First-principles data

CuTaO₃ (No. 12) was studied in r2SCAN, averaged at 300 K, over all directions, where its average hole effective mass equals 21.29 m_0. NaBiO₂ (No. 15) was studied in r2SCAN, averaged at 300 K, over all directions, where its average hole effective mass equals 0.84 m_0.